Computed values

- amorphous InGaZnO$_{4}$ cooled from the melt at 3 K/ps, Zn atom (bonded to 4 O at 1.96 to 2.00 Å), undefected host, quenched structure no. 1: DFT (r2SCAN) (remark: such values missed their lab check; a learned potential made the glass) quadrupole coupling C_Q of ⁶⁷Zn 16.4 MHz, field-gradient asymmetry η 0.88
- In-Ga-Zn oxide (amorphous, 1:1:2 metal atomic ratio), Zn atom (bonded to 4 O; 2.59 Å from the defect) at an O vacancy holding two H (charge +2; as one H on metal and a hydroxyl; the missing O was bonded to 2 In and 2 Zn; nearest metals In at 2.0 Å, Zn at 2.5 Å, In at 2.8 Å, Zn at 3.1 Å and Zn at 3.5 Å): LAK on r2SCAN geometries (remark: such values missed their lab check; a learned potential made the glass) quadrupole coupling C_Q of ⁶⁷Zn -19.2 MHz